| Compound | Symmetry | Theory | Lowest optical phonon frequency at Γ (imaginary shown as negative) [1/cm] |
|---|---|---|---|
| Fe4CoNi3 | P4mm | MEAM (force field) | 65.41 |